Calculated properties

r2SCAN+rVV10 predicts that SO2 on O-precovered Ru(0001) (quarter monolayer, hcp hollows, 2×2 periodicity) (0.99 intact molecules per nm²) has a shortest bond length between an S atom of the adsorbate and an Ru atom of the surface of 2.27 Å, a shortest bond length between an O atom of the adsorbate and an Ru atom of the surface of 2.14 Å and a largest change in S–O bond distance upon adsorption of 0.098 Å.